## Ba$_{2}$AgZn$_{3}$Sb$_{4}$ (space group C222), zinc-site aluminum (4-fold site), 1 in every 9 substituted
r2SCAN results
remark: doubtful: the cells may differ in a second way, such as a distortion that only some of them made, so their differences needn't come from the stated change
density of states N(E) averaged over approximately E$_{F}$ ± 0.4 eV: 0.228 states/eV per atom

## Ga$_{3}$AlB$_{4}$N$_{8}$ (space group P3m1), boron-site silicon (site 2 of 4), 25% Si substitution
AM05 results
remark: doubtful
net magnetic moment of the simulation cell (spin only): 0.284 μB
maximum site-projected spin moment: 0.114 μB

## Pd$_{2}$Au$_{2}$Ag$_{3}$ (space group C2/m), (100) face, 8.8 Å thick film
optB86b-vdW results
electron work function: 4.78 eV

## Rb2HfClBr5 (space group I4mm), Te substituting for Br (5-fold site), 1 in 20
HSE06 results
remark: doubtful: the cell's symmetry or starting geometry may have kept it from a lower structure
calculated widest gap in the density of states around E$_{F}$: 1.698 eV
calculated HOMO-LUMO energy gap ΔE$_{HL}$: 1.489 eV

## Ir$_{8}$Al$_{7}$Co (space group I4/mmm), near configuration
PBEsol results
remark: doubtful
defect–defect interaction energy (negative if attractive): 0.201 eV

## chalcopyrite CdSiAs2 (space group I-42d)
HSEsol results
calculated widest gap in the density of states around E$_{F}$: 1.361 eV
calculated HOMO-LUMO energy gap ΔE$_{HL}$: 1.361 eV
experiment: band gap 1.55 eV (chalcopyrite, 298 K, direct)

## Sb$_{2}$STe$_{2}$ (space group Pm)
r2SCAN+rVV10 results
remark: doubtful: it includes the strain energy of another functional's geometry
ΔH$_{f}$: -0.17 eV per atom

## W6Mo3Cr3C2N10 (space group Cm)
PBEsol+DMFT results
calculated band-gap energy: 0.00 eV

## AlPSiS, neutral Si-on-Al antisite in a sheet, 48-atom cell
r2SCAN+D4 results
calculated widest gap in the density of states around E$_{F}$: 2.071 eV
calculated HOMO-LUMO energy gap ΔE$_{HL}$: 0.000 eV

## V2AlC MAX phase (space group P63/mmc), Cu substituting for Al, 25% Cu
HSE06 results
density of states N(E) averaged over approximately E$_{F}$ ± 0.4 eV: 0.420 states/eV per atom

## Ga$_{7}$P$_{6}$Sb (space group R3m), neutral vacancy on the phosphorus sublattice (site 6 of 6), supercell size: 42 atoms
r2SCAN results
average outward relaxation of the first-neighbor shell around the defect: -0.325 Å
maximum change in position of a host atom: 0.445 Å

## YSeF (space group P21/m), P substituting for Se (site 4 of 4), 1 in 16
PBE0 results
remark: doubtful: the run may have ended in a false, metastable or unconverged electronic or spin state
calculated widest gap in the density of states around E$_{F}$: 2.410 eV
calculated HOMO-LUMO energy gap ΔE$_{HL}$: 0.462 eV